Calculated properties

| compound | case | theory | shortest Co-Cu distance from the solute [Å] | Bader charge of the Co solute [e] | Hirshfeld magnetic moment of the Co solute [μB] | Voronoi volume of the Co solute [Å³] |
|---|---|---|---|---|---|---|
| Co at the fcc Cu Σ17(410)[001] symmetric tilt grain boundary | solute at its minimum-energy site, area per solute 0.79 nm² | r2SCAN | 2.59 | 0.32 | 1.99 | 14.5 |